first transition state in the aqueous cleavage of the Si-O bond of Si(OH)2-O in the ring Si(OH)2O(SiH2O)2 (a cluster model of strained SiO2) by water, 3 further explicit waters, in pure water, associative path; at this point: Si-O forms by ωB97M-V/SMD//B3LYP-D4 -> Si-O WBO (bond to leaving group) 0.69, IAO atomic charge at the Si centre 1.89 e, q_IAO(leaving O) -1.02 e, Wiberg bond index (WBI) for the incipient Si–O bond 0.23
second transition state of H₃PO₄-aided water attack on the SiO₂ model cluster Si(OH)F₂-OSi(OH)₃ in aqueous solution (Si–O cleavage pathway), 3 further explicit waters, etchant at 1 mol/L, associative path; at this point: H transfer by ωB97M-V/SMD//B3LYP-D4 -> Si-O WBO (bond to leaving group) 0.65, IAO atomic charge at the Si centre 1.97 e, q_IAO(leaving O) -1.02 e
fifth intermediate in the aqueous cleavage of the Si-O bond of Si(NH2)2(OH)-OSiH3 (a cluster model of silicon oxynitride) by acid hydrolysis with H3O⁺, 3 further explicit waters, etchant at 1 mol/L, associative path; at this point: adduct by ωB97M-V/SMD//B3LYP-D4 -> Si-O WBO (bond to leaving group) 0.38, IAO atomic charge at the Si centre 1.81 e, q_IAO(leaving O) -0.84 e
second intermediate in the aqueous cleavage of the Si-O bond of Si(OSiH3)3-OH (a cluster model of SiO2) by NH2OH (by its O), 3 further explicit waters, etchant at 1 mol/L, associative path; at this point: adduct by ωB97M-V/SMD//B3LYP-D4 -> Si-O WBO (bond to leaving group) 0.42, IAO atomic charge at the Si centre 1.86 e, q_IAO(leaving O) -0.73 e
third transition state in the aqueous cleavage of the Si-O bond of SiF2-O in the ring SiF2O(SiH2O)3 (a cluster model of SiO2) by F⁻, 3 further explicit waters, etchant at 1 mol/L, associative path; at this point: 3 H transfers by ωB97M-V/SMD//B3LYP-D4 -> Si-O WBO (bond to leaving group) 0.46, IAO atomic charge at the Si centre 1.91 e, q_IAO(leaving O) -0.98 e
intermediate in the aqueous cleavage of the Si-O bond of Si(OH)3-OSi(OH)3 (a cluster model of SiO2) by water (helped by ethylenediamine), 3 further explicit waters, etchant at 1 mol/L, associative path; at this point: adduct by ωB97M-V/SMD//B3LYP-D4 -> Si-O WBO (bond to leaving group) 0.65, IAO atomic charge at the Si centre 1.86 e, q_IAO(leaving O) -1.04 e
intermediate in the aqueous cleavage of the Si-O bond of Si(OH)3-OC2H5 (a cluster model of deposited SiO2) by acid hydrolysis with H3O⁺, 3 further explicit waters, etchant at 1 mol/L, associative path; at this point: adduct by ωB97M-V/SMD//B3LYP-D4 -> Si-O WBO (bond to leaving group) 0.43, IAO atomic charge at the Si centre 1.89 e, q_IAO(leaving O) -0.56 e
second intermediate in the aqueous cleavage of the Si-O bond of Si(OH)-O at a corner of the prism Si6O9, on the edge between its two triangles, whose other corners bear H (a cluster model of SiO2) by water, 3 further explicit waters, in pure water, associative path; at this point: adduct by ωB97M-V/SMD//B3LYP-D4 -> Si-O WBO (bond to leaving group) 0.62, IAO atomic charge at the Si centre 1.86 e, q_IAO(leaving O) -1.01 e
first intermediate in the aqueous cleavage of the Si-O bond of Si(NHSiH3)(OSiH3)(OH)-OSiH3 (a cluster model of silicon oxynitride) by water, 3 further explicit waters, in pure water, associative path; at this point: adduct by ωB97M-V/SMD//B3LYP-D4 -> Si-O WBO (bond to leaving group) 0.68, IAO atomic charge at the Si centre 1.82 e, q_IAO(leaving O) -1.02 e
the second transition state in the aqueous cleavage of the Si-O bond of Si(OH)3-OB(OH)2 (a cluster model of borosilicate glass) by water, 3 further explicit waters, in pure water, associative path; at this point: 2 H transfers by ωB97M-V/SMD//B3LYP-D4 -> Si-O WBO (bond to leaving group) 0.53, IAO atomic charge at the Si centre 1.88 e, q_IAO(leaving O) -0.89 e
first transition state in the aqueous cleavage of the Si-O bond of Si(OSiH3)(CH3)2-OSiH3 (a cluster model of a low-k organosilicate) by HF, 3 further explicit waters, etchant at 1 mol/L, associative path; at this point: Si-F forms and 2 H transfers by ωB97M-V/SMD//B3LYP-D4 -> Si-O WBO (bond to leaving group) 0.65, IAO atomic charge at the Si centre 1.69 e, q_IAO(leaving O) -0.98 e, Wiberg bond index (WBI) for the incipient Si–F bond 0.35
second transition state in the aqueous cleavage of the Si-O bond of Si(OH)3-OAl(OH)3⁻ (a cluster model of a silicate of Al) by water, 3 further explicit waters, in pure water, associative path; at this point: Si-O breaks by ωB97M-V/SMD//B3LYP-D4 -> Si-O WBO (bond to leaving group) 0.23, IAO atomic charge at the Si centre 1.89 e, q_IAO(leaving O) -0.91 e
first transition state in the aqueous cleavage of the Si-O bond of Si(OH)-O at a corner of the cage Si4O6, whose other corners bear H (a cluster model of SiO2) by OH⁻, 3 further explicit waters, etchant at 1 mol/L, associative path; at this point: Si-O forms and 2 H transfers by ωB97M-V/SMD//B3LYP-D4 -> Si-O WBO (bond to leaving group) 0.60, IAO atomic charge at the Si centre 1.87 e, q_IAO(leaving O) -1.02 e, Wiberg bond index (WBI) for the incipient Si–O bond 0.25
second intermediate in the aqueous cleavage of the Si-O bond of SiF2-O in the ring SiF2O(SiH2O)4 (a cluster model of SiO2) by HF with H3O⁺, 3 further explicit waters, etchant at 1 mol/L, its parts already together, associative path; at this point: adduct by ωB97M-V/SMD//B3LYP-D4 -> Si-O WBO (bond to leaving group) 0.40, IAO atomic charge at the Si centre 2.03 e, q_IAO(leaving O) -0.86 e
second intermediate in the aqueous cleavage of the Si-O bond of SiF3-OGe(OH)3 (a cluster model of SiGe's oxide) by water, 3 further explicit waters, in pure water, associative path; at this point: adduct by ωB97M-V/SMD//B3LYP-D4 -> Si-O WBO (bond to leaving group) 0.68, IAO atomic charge at the Si centre 1.99 e, q_IAO(leaving O) -0.97 e
the third transition state in the aqueous cleavage of the Si-O bond of SiF3-OSi(NH2)3 (a cluster model of silicon oxynitride) by HF, 3 further explicit waters, etchant at 1 mol/L, associative path; at this point: Si-F forms and H transfer by ωB97M-V/SMD//B3LYP-D4 -> Si-O WBO (bond to leaving group) 0.58, IAO atomic charge at the Si centre 1.97 e, q_IAO(leaving O) -1.02 e, Wiberg bond index (WBI) for the incipient Si–F bond 0.17